Computed values

Compound  Symmetry  System  Theory  Result
L12 ZrPt3  Pm-3m  +1.5% biaxial strain in the (001) plane  MS-B86bl  electronic density of states near the Fermi level (within about 0.2 eV) 0.114 states/eV per atom; strain energy 8.010 meV/atom; mean in-plane stress (negative in compression) 5.200 GPa
GaZnTaGe  I-4m2  -  r²SCAN  electronic density of states near the Fermi level (within about 0.2 eV) 0.379 states/eV per atom; avg. Fermi velocity vF 4.350 10⁵ m/s; unscreened plasma energy averaged over polarisation directions 3.967 eV; bare in-plane plasma frequency ωp,ab 4.317 eV; directionally averaged resistivity–mean free path product 17.31 10⁻¹⁶ Ω m²; basal-plane ρλ 15.11 10⁻¹⁶ Ω m²
CaCu2As2  P-3m1  on the lattice of CaMn2As2  GGA-PBEsol  electronic density of states near the Fermi level (within about 0.2 eV) 0.559 states/eV per atom
ordered Ta0.5Nb0.5Mn  P4/mmm  -  HSE  electronic density of states near the Fermi level (within about 0.2 eV) 0.208 states/eV per atom; avg. Fermi velocity vF 6.820 10⁵ m/s
Ni7Ge  Fm-3m  +1.2% biaxial strain in the (001) plane  r2SCAN+rVV10  electronic density of states near the Fermi level (within about 0.2 eV) 0.889 states/eV per atom; spin polarization near the Fermi level -61.94 %; maximum spin magnetic moment on a single atom 0.853 μB; strain energy 2.562 meV/atom; mean in-plane stress (negative in compression) 3.120 GPa
CuCsF5  Immm  -  r²SCAN  electronic density of states near the Fermi level (within about 0.2 eV) 0.091 states/eV per atom; modulus of rigidity (Hill average) 15.39 GPa; VRH Young's modulus 39.19 GPa; ν_VRH 0.273; longitudinal wave velocity of the polycrystalline aggregate 3.398 km/s; isotropic aggregate VS 1.899 km/s
CoRh2Mo3  P-6m2  -  DFT-LDA  electronic density of states near the Fermi level (within about 0.2 eV) 0.967 states/eV per atom; spin polarization near the Fermi level -6.17 %; maximum spin magnetic moment on a single atom 0.246 μB
InSc2C  R3m  -  mBEEF  electronic density of states near the Fermi level (within about 0.2 eV) 0.412 states/eV per atom; avg. Fermi velocity vF 3.827 10⁵ m/s